Computed values

With TASK, we obtain for Zn_Hf defect near the interface between amorphous HfO2 and the amorphous In3GaZn2O8 beneath it (a-HfO2 side, 2.5 Å from interface 2, site with 7 O nearest neighbors) (remark: one site in one model; includes a wider rearrangement of the stack; involves a charge at which the stack's own anions bond to each other; the same calculation in HSE06 missed its lab check) an E(0/-2) − EV, with EV of amorphous In3GaZn2O8 of 0.52 eV.